{"compound": "reaction of adsorbed Si3H8 with adsorbed F to form adsorbed SiH3SiH2SiH2 and adsorbed HF on the Si-terminated (112) surface of WSi2 in the tetragonal structure", "method": "rev-vdW-DF2", "d_TS(Si-H), breaking bond [Å]": 1.84, "hydrogen-fluorine distance in the activated complex (bond being formed) [Å]": 1.25, "magnitude of the imaginary frequency at the transition state in the rigid-slab approximation [1/cm]": 1051, "net QTAIM charge on the adsorbate in the transition state [e]": -0.53, "ZPE correction to E_a,fwd [eV]": -0.09}
{"compound": "the reaction SiH2* → SiH* + H* on Ni/Si-terminated NiSi(111)", "method": "rev-vdW-DF2", "remark": "the saddle has no imaginary mode on a rigid slab; the surface itself rearranges", "d_TS(Si-H), breaking bond [Å]": 1.81, "net QTAIM charge on the adsorbate in the transition state [e]": -0.29, "ZPE correction to E_a,fwd [eV]": -0.04}
{"compound": "the reaction SiH2F* → SiHF* + H* on Ru(0001)", "method": "rev-vdW-DF2", "d_TS(Si-H), breaking bond [Å]": 2.19, "magnitude of the imaginary frequency at the transition state in the rigid-slab approximation [1/cm]": 283, "net QTAIM charge on the adsorbate in the transition state [e]": 0.20}
{"compound": "surface reaction SiH3CH2CHCH2* → SiH2CH2CHCH2* + H* on the Si-terminated MnP-type RhSi(011) surface (axes b < a < c)", "method": "rev-vdW-DF2", "remark": "it probably has a faster way to split; the saddle is mainly another motion than the bond's breaking", "d_TS(Si-H), breaking bond [Å]": 1.50, "magnitude of the imaginary frequency at the transition state in the rigid-slab approximation [1/cm]": 39, "net QTAIM charge on the adsorbate in the transition state [e]": -0.72, "ZPE correction to E_a,fwd [eV]": 0.00}
{"compound": "surface reaction SiHBr2(ads) → SiBr2(ads) + H(ads) on C49-TiSi2(021) with Si termination (lattice parameters a < c < b)", "method": "rev-vdW-DF2", "d_TS(Si-H), breaking bond [Å]": 2.21, "magnitude of the imaginary frequency at the transition state in the rigid-slab approximation [1/cm]": 212, "net QTAIM charge on the adsorbate in the transition state [e]": -0.80, "ZPE correction to E_a,fwd [eV]": -0.07}
{"compound": "the reaction SiH3* → SiH2* + H* on Ni(111)", "method": "rev-vdW-DF2", "d_TS(Si-H), breaking bond [Å]": 1.99, "magnitude of the imaginary frequency at the transition state in the rigid-slab approximation [1/cm]": 451, "net QTAIM charge on the adsorbate in the transition state [e]": 0.31}
{"compound": "the reaction SiHCl2* → SiCl2* + H* on Mo/Si-terminated tetragonal MoSi2(110)", "method": "rev-vdW-DF2", "d_TS(Si-H), breaking bond [Å]": 2.56, "magnitude of the imaginary frequency at the transition state in the rigid-slab approximation [1/cm]": 204, "net QTAIM charge on the adsorbate in the transition state [e]": -0.54, "ZPE correction to E_a,fwd [eV]": -0.07}
{"compound": "loss of one H atom from adsorbed SiH2 to the Mo(321) surface, leaving SiH* and H*", "method": "rev-vdW-DF2", "remark": "the saddle is mainly another motion than the bond's breaking", "d_TS(Si-H), breaking bond [Å]": 1.54, "magnitude of the imaginary frequency at the transition state in the rigid-slab approximation [1/cm]": 312, "net QTAIM charge on the adsorbate in the transition state [e]": -0.53, "ZPE correction to E_a,fwd [eV]": -0.04}
{"compound": "the reaction Si2H6* → SiH3SiH2* + H* on Si-terminated TaSi2(10-12)", "method": "rev-vdW-DF2", "remark": "it probably has a faster way to split; the saddle is mainly another motion than the bond's breaking; further bonds break past the saddle", "d_TS(Si-H), breaking bond [Å]": 2.35, "magnitude of the imaginary frequency at the transition state in the rigid-slab approximation [1/cm]": 566, "net QTAIM charge on the adsorbate in the transition state [e]": -1.10, "ZPE correction to E_a,fwd [eV]": -0.09}
{"compound": "the reaction SiH3* → SiH2* + H* on Co/Si-terminated CoSi(100)", "method": "rev-vdW-DF2", "d_TS(Si-H), breaking bond [Å]": 2.28, "magnitude of the imaginary frequency at the transition state in the rigid-slab approximation [1/cm]": 234, "net QTAIM charge on the adsorbate in the transition state [e]": -0.02, "ZPE correction to E_a,fwd [eV]": -0.09}
{"compound": "Cl* + Si3H8* → HCl* + SiH3SiH2SiH2* on Si-terminated CoSi2(111)", "method": "rev-vdW-DF2", "remark": "a lower path, on which other bonds change too, may exist; DFT didn't follow the whole path", "d_TS(Si-H), breaking bond [Å]": 1.88, "hydrogen-chlorine distance in the activated complex (bond being formed) [Å]": 1.52, "magnitude of the imaginary frequency at the transition state in the rigid-slab approximation [1/cm]": 649, "net QTAIM charge on the adsorbate in the transition state [e]": -0.43, "ZPE correction to E_a,fwd [eV]": -0.15}
{"compound": "elementary step SiHN(CH3)2* + * → SiN(CH3)2* + H* on Mo3Si(110) with Si termination", "method": "rev-vdW-DF2", "d_TS(Si-H), breaking bond [Å]": 2.46, "magnitude of the imaginary frequency at the transition state in the rigid-slab approximation [1/cm]": 416, "net QTAIM charge on the adsorbate in the transition state [e]": -0.22, "ZPE correction to E_a,fwd [eV]": -0.08}